PBEsol gives rhombohedral As5Ga7Sb2 (space group #160) (in the In7As5Sb2 lattice) a calculated energy band gap of 0.00 eV. PET-OMAD-S (machine-learned potential) predicts that orthorhombic Au2BaLi2Mg6 (space group #38) has a lowest ω_opt(Γ) (< 0 if imaginary) of 43.01 cm-1. PBEsol gives monoclinic HgPb2Se4Sn (space group #10) an electronic density of states near the Fermi level (within about 0.2 eV) of 0.153 states/eV per atom. r2SCAN predicts that Mn2SnSe4 (space group I-42m) (on the lattice of Mn2GeSe4) (remark: doubtful: it relaxed to a cell whose proportions differ from the given one's by over 8%) has a calculated smallest direct gap of 1.686 eV.